Simulation summary

- beta-Ga2O3 (C2/m, #12), Cd(Ga) defect, charge -1, on the Ga site with 6 O at 1.94 to 2.07 Å: r2SCAN (remark: such values missed their lab check, which had only other elements) Ga 2p ΔBE (initial state, defective minus perfect crystal, 2-atom average at 3.1 Å from the defect center) -0.51 eV, Ga 2p ΔBE (initial state, defective minus perfect crystal, 3-atom average at 3.2 Å from the defect center) -0.42 eV, Ga 2p ΔBE (initial state, defective minus perfect crystal, 2-atom average at 3.3 Å from the defect center) -0.37 eV, initial-state Ga 2p core-level binding energy shift relative to the pristine crystal for an atom 3.4 Å from the defect center -0.46 eV
- GaAs, V(As)-H(i) complex, charge +2: r2SCAN (remark: such values missed their lab check, which had only other elements; one k-point can split like atoms by about 0.3 eV) initial-state Ga 2p core-level binding energy shift relative to the pristine crystal for an atom 2.0 Å from the defect center 0.15 eV, Ga 2p ΔBE (initial state, defective minus perfect crystal, 2-atom average at 3.0 Å from the defect center) 1.08 eV, initial-state Ga 2p core-level binding energy shift relative to the pristine crystal for an atom 3.1 Å from the defect center 1.12 eV